formula  system  method  remark  quadrupole coupling C_Q of ¹⁷O [MHz]
a-InGaZnO₄ (cooling rate 270 K/ps)  O atom (bonded to 1 Ga and 2 Zn; 3.30 Å from the defect) at an O vacancy (charge 0; the missing O was bonded to 1 In and 3 Zn; nearest metals In at 1.4 Å, Zn at 1.7 Å, Zn at 2.1 Å, Zn at 2.4 Å and Ga at 3.7 Å)  HSE06 on r2SCAN geometries  such values missed their lab check; a learned potential made the glass  3.42